Simulation summary

Task: estimate the r2SCAN meta-GGA result for FePd$_{2}$Au in P4/mmm.
Answer: maximum local magnetic moment 3.43 Bohr magnetons, spontaneous magnetization 0.75 T, unsigned degree of spin polarisation at E$_{F}$ 40 % and FM stabilisation energy against the most favourable competing order 13 meV per magnetic atom